First-principles data

a collision-limit estimate on r2SCAN-D4//PBE0-D3(BJ) run on gas-phase reaction InCl2(OH) → InCl2 + OH (remark: not checked against measurements) finished: log10 of an upper bound on the high-pressure rate constant in s⁻¹ at 200 °C = -18.5, log10 of an upper bound on the high-pressure rate constant in s⁻¹ at 300 °C = -12.2, log10 of an upper bound on the high-pressure rate constant in s⁻¹ at 400 °C = -7.8
r2SCAN+rVV10 on rescaled rev-vdW-DF2 geometries run on single Al-for-Si substitution in the terminating Co/Si plane of CoSi2(110) (remark: the same calculation in rev-vdW-DF2 missed its lab check on pure metals) finished: substitution energy E_sub (Al on the Si site, elemental solid reference states) = 0.06 eV, E_seg (vs. equivalent site 3.8 Å deep, negative when this site is preferred) = -0.10 eV